HfSiO4 in I41/amd, La on Hf's site, charge -1, atom: Hf with 8 O at 2.10 to 2.38 Å, 3.6 Å from the defect | HSE06 ΔSCF on r2SCAN geometries (remark: such values missed their lab check, which had only other elements; the frozen core may make Hf's shifts 10 to 20% too large) | Hf 4f core-electron binding energy shift (ΔCEBE) relative to the pristine lattice -0.31 eV
TiN(001)/a-HfO$_{2}$/TiN(001) stack with 5.2 extra O atoms per nm², Hf atom (bonded to 6 O at 1.96 to 2.54 Å; 2.6 Å from the defect's centre; 5.5 Å into the amorphous HfO2 from the electrode's outer plane) at an O vacancy (4.2 Å into the amorphous HfO2 from the electrode's outer plane) in a stack | r2SCAN ΔSCF (remark: atoms' shifts narrowly missed their lab check; one small model of the interface; the stack has a lower, rebuilt form; includes a wider rearrangement of the stack; atoms move off their sites; the defect has rebonded away from its first site; the shift's zero is unsure by a few tenths of an eV; the frozen core made Hf's shifts 21% too large in test molecules) | Hf 4f binding energy minus its average over sites 3 to 5.5 Å from the metal in amorphous HfO$_{2}$ without the defect 0.19 eV
monoclinic hafnium dioxide in P2$_{1}$/c, substitutional Pb impurity at the Hf site, charge 0, atom: Hf with 7 O at 2.04 to 2.25 Å, 3.5 Å from the defect | r2SCAN ΔSCF (remark: such values missed their lab check, which had only other elements; the frozen core may make Hf's shifts 10 to 20% too large) | Hf 4f core-electron binding energy shift (ΔCEBE) relative to the pristine lattice -0.08 eV | initial-state contribution to the Hf 4f core-level shift relative to the perfect crystal -0.08 eV | ΔE$_{B}$(Hf 4f) due to final-state effects (vs. the pristine host) 0.00 eV